Calculated properties

Q: What does optB88-vdW//rev-vdW-DF2 give for H₂ on H/Ru(0001) at an H precoverage of 13.8 atoms/nm² (lateral cell area: 1.02 nm²) (remark: the same calculation in rev-vdW-DF2 missed its lab check on clean surfaces; it may split as it lands)?
A: The change in adsorption energy relative to the clean surface (positive = weaker binding) is 0.30 eV.